First-principles data

BiScSe (P4/nmm, no. 129) by hybrid DFT (HSE06) (remark: doubtful: it includes the strain energy of another functional's geometry) → energy of formation -1.1 eV per atom
C$_2$CoPu (Amm2, no. 38), (010) face, 9.0 Å thick film by PET-OMat-S (machine-learned potential) → surface energy 2.2 J/m²
Co$_2$CuNi (R3m, no. 160) by DFT-PBEsol → bulk modulus 217 GPa
BaH$_4$Mg (Cmcm, no. 63), (110) face, 11.8 Å thick film by PBEsol+D3(BJ) → ionization potential 3.2 eV
IrCo5 (Cm) by SevenNet-0 (machine-learned potential) (remark: without LO-TO splitting) → top optical phonon 266 cm⁻¹
Cl$_3$RbSn (Amm2, no. 38), (010) face, 19.0 Å thick film by DFT-PBEsol → mean distance to the nearest neighbour 2.770 Å, distance between the film's outermost nuclei 17.35 Å, shortest distance between two atoms 2.533 Å
BaHInSn (P3m1, no. 156) by hybrid DFT (HSE06) → lattice constant a 4.767 Å, lattice constant c 5.434 Å, density 5.774 g/cm³, mean distance to the nearest neighbour 2.374 Å, mean distance from In to its nearest neighbour 1.932 Å
Al$_4$AsGa$_2$Sb$_5$ (C2, no. 5), Te incorporated on the Sb sublattice (site 2 of 5), substitution level 1/15 by SOGGA (remark: doubtful: it includes the strain energy of another functional's geometry) → substitution energy 0.1 eV
AgAu$_2$ (I4/mmm, no. 139), (001) face, 18.4 Å thick film by hybrid DFT (HSE06) → work function 4.9 eV
Ir$_2$Ni (I4/mmm, no. 139) by PBEsol+DMFT → largest lasting moment of a d shell in the paramagnet 0.113 μB, largest instantaneous moment of a d shell 1.060 μB, mass enhancement of the quasiparticles 1.172
CaGe$_2$MnPd (I$\bar{4}$m2, no. 119), (100) face, 6.2 Å thick film by DFT-PBEsol → work function 3.9 eV
TaNbC (Pmc21) by hybrid DFT (HSE06) → bulk modulus 267 GPa